First-principles data

| Formula | Symmetry | System | Functional | Remark | Energy of formation [eV] |
|---|---|---|---|---|---|
| K2TlCl3 | Immm | neutral Tl on the K site (Tl_K), 30-atom cell, from the pure elements | DFT (PBEsol) | - | 2.06 |
| SiGe3N4O2 | P1 | neutral O vacancy (V_O) (next to 2 Ge), 30-atom cell, from the pure elements | DFT (r2SCAN) | - | 3.48 |
| PtAu3In2 | C2/m | neutral Au vacancy (12-fold site), 36-atom cell, from the pure elements | PET-MAD-S 1.6 (machine-learned potential) | doubtful | 0.32 |
| Be3HgZn2Te6 | P3m1 | neutral Te vacancy (next to 3 Be and 1 Zn), 36-atom cell, from the pure elements | SevenNet-l3i5 (machine-learned potential) | - | 3.04 |
| Mg3Gd | Fm-3m | neutral Mg vacancy (V_Mg) (next to 4 Gd and 4 Mg), 32-atom cell, Mg-rich | MACE-MPA-0 (machine-learned potential) | not the ground state | 0.76 |
| Cu2ZnSiSSe3 | P1 | neutral Cu on the Se site (Cu_Se) (site 2 of 2), 40-atom cell, from the pure elements | MACE-MPA-0 (machine-learned potential) | - | 2.45 |
| Hf4AlC2Se | P-6m2 | neutral Al vacancy (V_Al), 32-atom cell, from the pure elements | MS-PBEl | doubtful: it includes the strain energy of another functional's geometry | 2.97 |
| TaIrCo6 | P4/mmm | neutral Ta on the Ir site (Ta_Ir), 32-atom cell, from the pure elements | DFT (PBEsol) | - | -1.47 |
| ZrPd9Sb2 | P4/mmm | neutral Pd vacancy (site 1 of 4), 24-atom cell, from the pure elements | rVV10 | doubtful: it includes the strain energy of another functional's geometry | 1.72 |
| Sc3CoAl3Sn2 | P31m | neutral Sn on the Sc site (Sn_Sc), 27-atom cell, from the pure elements | PET-OMat-S (machine-learned potential) | - | 2.24 |
| Ta4VN5 | P-6m2 | neutral B interstitial (B_i), 40-atom cell, from the pure elements | DFT (r2SCAN) | - | 4.32 |
| Pt4Cu3 | R3 | neutral Pt vacancy (site 1 of 2), 28-atom cell, Cu-rich | DFT (PBEsol) | - | 1.46 |
| SnPtS4 | P3m1 | neutral Sn on the Pt site (Sn_Pt), 24-atom cell, from the pure elements | PET-MAD-S 1.6 (machine-learned potential) | doubtful: it includes the strain energy of another functional's geometry | -0.06 |
| Co6ZrSi4 | P-6m2 | neutral Co vacancy (V_Co) (12-fold site), 33-atom cell, from the pure elements | r²SCAN+rVV10 | - | 1.42 |
| GeSi7 | P2/c | neutral Si vacancy (site 2 of 4), 32-atom cell, Si-rich | DFT (LDA) | doubtful: it includes the strain energy of another functional's geometry | 3.83 |
| AgFeS2 | I-42d | neutral S-on-Ag antisite, 40-atom cell, from the pure elements | r²SCAN+rVV10 | doubtful: it includes the strain energy of another functional's geometry | 1.53 |
| Fe3Co4Ga | P4/mmm | neutral Fe vacancy (site 3 of 3), 32-atom cell, from the pure elements | r²SCAN+rVV10 | - | 3.62 |
| Sr2Rh4InAs3 | P-4m2 | neutral Rh vacancy (V_Rh) (site 1 of 3), 30-atom cell, from the pure elements | optB86b-vdW | doubtful: it includes the strain energy of another functional's geometry | 1.01 |
| Ir3InAl2 | P4/mmm | neutral Ir-on-Al antisite, 24-atom cell, from the pure elements | DFT (LDA) | doubtful: it includes the strain energy of another functional's geometry | 3.51 |
| NaCaLuH6 | P-6 | neutral Na-on-Ca antisite, 54-atom cell, from the pure elements | MS0 | doubtful: it includes the strain energy of another functional's geometry | 3.94 |
| HfCu4Al | F-43m | neutral Cu-on-Hf antisite, 48-atom cell, from the pure elements | DFT (PBEsol) | doubtful | 0.40 |
| Be17Zr2 | R-3m | neutral Be vacancy (V_Be) (10-fold site), 38-atom cell, Be-rich | hybrid DFT (HSE06) | doubtful: it includes the strain energy of another functional's geometry | 2.11 |
| Ca2VN3 | Cmc2_1 | neutral N vacancy (Vac_N) (5-fold site), 36-atom cell, from the pure elements | MACE-MPA-0 (machine-learned potential) | - | 2.94 |
| Mn4GeS8 | R-3m | neutral Mn vacancy (V_Mn) (site 1 of 2), 26-atom cell, from the pure elements | hybrid DFT (HSE06) | doubtful: it includes the strain energy of another functional's geometry | 1.98 |
| UCo2Si2 | Fmmm | neutral U vacancy (V_U), 30-atom cell, from the pure elements | MACE-MPA-0 (machine-learned potential) | - | 3.25 |
| In8Te4Se3S | Pm | neutral In vacancy (V_In) (site 6 of 8), 32-atom cell, from the pure elements | HSE06+D3(BJ) | doubtful: it includes the strain energy of another functional's geometry | 3.50 |
| NbMo3S3Se5 | Cm | neutral Mo vacancy (V_Mo) (next to 2 S and 4 Se), 24-atom cell, from the pure elements | r²SCAN-L | doubtful: it includes the strain energy of another functional's geometry | 5.03 |
| In4Ga2AlP7 | R3m | neutral Al on the Ga site (Al_Ga) (site 1 of 2), 42-atom cell, from the pure elements | DFT (PBEsol) | - | -0.38 |
| V3Mo5 | Im-3m | neutral Mo vacancy (Vac_Mo) (next to 8 Mo), 32-atom cell, Mo-rich | hybrid DFT (HSE06) | doubtful: it includes the strain energy of another functional's geometry | 4.34 |
| Mn4SnO8 | C2/m | neutral O vacancy (V_O) (site 2 of 3), 26-atom cell, from the pure elements | TM | not the ground state; doubtful: it includes the strain energy of another functional's geometry | 4.23 |
| Zr6VSb2 | P31m | neutral H interstitial, 27-atom cell, from the pure elements | hybrid DFT (HSE06) | doubtful: it includes the strain energy of another functional's geometry | -0.76 |
| In3Al2NP4 | Cm | neutral Li interstitial (Li_i), 30-atom cell, from the pure elements | hybrid DFT (HSE06) | doubtful: it includes the strain energy of another functional's geometry | 0.08 |